First-principles data

1. SrBaHf2O6 (space group Fm-3m): PBE (remark: doubtful) hole mass (harmonic mean over directions) 1.158 m_e
2. Hf2YKS6 (space group Amm2, orthorhombic): PBEsol lattice constant a 9.813 Å, lattice constant b 6.856 Å, lattice constant c 7.150 Å, density 4.677 g/cm³, mean distance to the nearest neighbour 2.569 Å